Bi2Mn2Te5 in P-3m1, no. 164
functional: r2SCAN+rVV10
crystal density: 7.10 g/cm³
energy relative to the most stable decomposition products: 23 meV/atom
E_coh: 3.10 eV atom⁻¹

Ta2Co5Ir in P4/mmm, no. 123
functional: r2SCAN with spin-orbit coupling, self-consistent
self-consistent r2SCAN magnetocrystalline anisotropy constant K: 1.68 MJ/m³
MAE per magnetic atom (r2SCAN, self-consistent): 0.209 meV

CaAlGeH in P3m1, no. 156
functional: HSE06
calculated minimum direct band gap: 1.78 eV

ilmenite-type MgMnO3
functional: r2SCAN+rVV10
crystal density: 4.43 g/cm³
energy relative to the most stable decomposition products: -12 meV/atom
E_coh: 5.27 eV atom⁻¹